{"compound": "BaSrGa2", "space_group": "Amm2, orthorhombic", "method": "DFT-LDA", "spin-fluctuation repulsion μs": 0.68}